Computed values

- Ga3As2Sb (Cmc21), (110) surface, 8.1 Å film: DFT-PBEsol specific surface energy 0.53 J/m²
- Pd7Cu4In (P-1, no. 2), (001) face, 13.2 Å film: SevenNet-0 (machine-learned potential) specific surface energy 1.42 J/m²
- CdZnO2 (Pna21, no. 33), (010) face, 13.7 Å film: DFT-r2SCAN specific surface energy 1.03 J/m²
- YScAgCu (F-43m), (110) surface, 9.7 Å film: HSE12 (remark: doubtful: it includes the strain energy of another functional's geometry) specific surface energy 1.13 J/m²
- LaCoNiP2 (I-4m2, no. 119), (100) face, 7.6 Å film: r²SCAN+rVV10 (remark: doubtful: it includes the strain energy of another functional's geometry) specific surface energy 1.58 J/m²
- RuCoNi2 (P-6m2, no. 187), (11-20) face, 5.1 Å film: DFT-PBEsol specific surface energy 2.86 J/m²
- Hf3TaRh2 (P4/mmm, no. 123), (110) face, 9.2 Å film: PET-MAD-S 1.6 (machine-learned potential) specific surface energy 1.99 J/m²
- NbAu2 (I4/mmm, no. 139), (001) face, 6.0 Å film: r²SCAN+SOC specific surface energy 1.25 J/m²
- Mg2Cd3S5 (I-4m2, no. 119), (100) face, 8.2 Å film: PET-OMat-S (machine-learned potential) specific surface energy 0.43 J/m²
- PdPbF6 (R-3m, no. 166), (11-20) face, 3.7 Å film: DFT-HSE06 specific surface energy 0.14 J/m²
- nickel digermanide (Fm-3m, no. 225), (111) face, 13.1 Å film: DFT-r2SCAN specific surface energy 0.81 J/m²
- Ga4AlSb5 (I-4), (100) surface, 4.8 Å film: DFT-HSE06 (remark: doubtful: it includes the strain energy of another functional's geometry) specific surface energy 0.84 J/m²
- Y2SnN (P63/mmc, no. 194), (11-20) face, 8.7 Å film: DFT-HSE06 (remark: doubtful: it includes the strain energy of another functional's geometry) specific surface energy 1.21 J/m²
- MnCo4 (I4/m, no. 87), (100) face, 8.2 Å film: SevenNet-0 (machine-learned potential) specific surface energy 2.03 J/m²
- BaIr2As2 (I4/mmm, no. 139), (100) face, 4.0 Å film: MS-PBEl (remark: doubtful: it includes the strain energy of another functional's geometry) specific surface energy 0.91 J/m²
- α-Sr2VO4, (100) face, 7.6 Å film: r²SCAN+rVV10 (remark: doubtful: it includes the strain energy of another functional's geometry) specific surface energy 1.30 J/m²
- FeCo4Ni7 (P-1, no. 2), (001) face, 18.0 Å film: SevenNet-0 (machine-learned potential) specific surface energy 1.66 J/m²
- Ru2RhCoAl4 (R3m), (11-20) surface, 8.3 Å film: r²SCAN-L (remark: doubtful: it includes the strain energy of another functional's geometry) specific surface energy 2.26 J/m²
- MgCd4SeTe4 (Cm, no. 8), (010) face, 9.1 Å film: DFT (LDA) (remark: doubtful: it includes the strain energy of another functional's geometry) specific surface energy 0.42 J/m²
- Sr2Cu2Zn (Immm, no. 71), (100) face, 8.5 Å film: HISS (remark: doubtful: it includes the strain energy of another functional's geometry) specific surface energy 0.68 J/m²
- Ti3Ni5 (P4/mmm, no. 123), (110) face, 10.8 Å film: DFT-r2SCAN specific surface energy 1.99 J/m²
- TiNi2Al (Fm-3m, no. 225), (110) face, 4.1 Å film: SevenNet-l3i5 (machine-learned potential) specific surface energy 1.44 J/m²
- Ti2Se (C2/m, no. 12), (100) face, 20.6 Å film: SevenNet-0 (machine-learned potential) specific surface energy 0.77 J/m²
- TaFePt2 (I4/mmm, no. 139), (100) face, 3.8 Å film: DFT-PBEsol specific surface energy 2.76 J/m²